Calculated properties

[HSE06+D3(BJ)] ordered In0.375Ga0.625Se0.625S0.375 in P3m1, under an applied pressure of 1 GPa: calculated band gap = 1.63 eV
[rev-vdW-DF2] MgZn5CdSe7 in Cm: electron band mass = 0.09 m_0
[SevenNet-0 (machine-learned potential)] MnPt2Ni2 in C2/m (remark: not the ground state): lowest optical phonon frequency at Γ (imaginary shown as negative) = 94.84 1/cm
[TPSS] HfCo2Cu in P4/mmm: calculated band gap = 0.00 eV